| Compound | System | Method | Remark | Result |
|---|---|---|---|---|
| a-SiO₂ (4.1 OH/nm²) | reaction O-H* + Si2Cl6 → O-SiCl3* + SiHCl3, 1.45 nm² cell, gas at 10 Pa | transition-state theory on optB88-vdW//r2SCAN+rVV10 | r2SCAN+rVV10 missed its lab check on sticking probabilities; a lower path may exist; one patch of a glass that a learned potential made; the slab has a lower form; with estimated vibrations | log10 of the net rate per site in s⁻¹, ignoring competing reactions (150 °C) -11.0; log10 of the net rate per site in s⁻¹, ignoring competing reactions (250 °C) -9.2; log10 of the net rate per site in s⁻¹, ignoring competing reactions (350 °C) -8.0; log10 of the net rate per site in s⁻¹, ignoring competing reactions (450 °C) -7.1 |
| a-Si₃N₄ slab terminated by NH₂ (4.3 nm⁻²) and NH (4.3 nm⁻²) | reaction [CH3O3S]* + MoCl5 → Cl* + [CH3O3S]MoCl4 at a full inhibitor layer of methanesulfonic acid (bound by MeSO3H + NH2* → CH3SO3* + NH3; 3.4 per nm²), less one molecule per cell,, 1.16 nm² cell, gas at 10 Pa | transition-state theory on r2SCAN+rVV10 | not checked against measurements; from a constrained structure, not a true saddle; its edge-sharing tetrahedra may be unusually reactive; one patch of a glass that a learned potential made; the slab has a lower form; with estimated vibrations | log10 of the net rate per site in s⁻¹, ignoring competing reactions (250 °C) -21.6; log10 of the net rate per site in s⁻¹, ignoring competing reactions (400 °C) -17.2; log10 of the net rate per site in s⁻¹, ignoring competing reactions (550 °C) -14.4 |
| clean Ru(0001) | reaction [C5H7O2]* + Ru(PhEt)(Et-chd) → [C5H7O2]Ru(PhEt)* + Et-chd (Ru(PhEt)(Et-chd) = (1-ethyl-1,4-cyclohexadiene)(ethylbenzene)ruthenium) at a full inhibitor layer of acetylacetone (enol) (bound by Hacac → C5H7O2* + ½ H2; 2.5 per nm²), less one molecule per cell,, 1.57 nm² cell, gas at 10 Pa | transition-state theory on optB88-vdW//r2SCAN+rVV10 | not checked against measurements; from a constrained structure, not a true saddle; other bonds change too; the constraint may raise the top; the true top may be higher; with estimated vibrations | log10 of the net rate per site in s⁻¹, ignoring competing reactions (150 °C) -11.6; log10 of the net rate per site in s⁻¹, ignoring competing reactions (250 °C) -9.2; log10 of the net rate per site in s⁻¹, ignoring competing reactions (350 °C) -7.8 |